DFT results

monoclinic SrLaMgTaO₆ [Pc] / MPB, on r2SCAN with the gap of HSE06 / lower wavelength bound of a waveguide's anomalous-dispersion regime 572 nm
cubic Cr₄SnS₈ [F-43m] / r²SCAN / formation energy from the elements -0.91 eV atom⁻¹
tetragonal Hf₃GeO₈ [I-42m] / HSE / electronic contribution to the dielectric constant 4.27 / lowest optical phonon frequency at Γ 85 cm-1 / highest phonon frequency at Γ with the non-analytical term correction 804 cm-1
cubic Mg₃TiNi₂ [Fd-3m] / r²SCAN / formation energy from the elements -0.25 eV atom⁻¹
orthorhombic Ti₂Zn₃Al₃ [Pmmm] / r2SCAN+rVV10 / formation energy from the elements -0.40 eV atom⁻¹
cubic Sr₃CdO₄ [Pm-3m] / HSE / hole Fermi surface complexity factor (HSE06) 5.7 / smallest principal hole effective mass (HSE06) 0.92 mₑ / largest principal hole effective mass (HSE06) 0.92 mₑ / smallest HSE06-calculated vertical energy distance from the hole band to the next band near the VB edge 0.00 eV / assured HSE06 complexity factor for holes 5.7 / assured DOS mass m_d* for holes from HSE06 2.95 mₑ
LiMgAlF6 [P321] / r2SCAN+rVV10 / formation energy from the elements -3.78 eV atom⁻¹
Ca3Fe2Re2O12 [P1] / r²SCAN / maximum local magnetic moment 3.71 Bohr magnetons / net magnetization 0.42 T / magnitude of the spin polarisation P at the Fermi energy 100 % / energy by which FM order is favored over the best competing order 16 meV per magnetic atom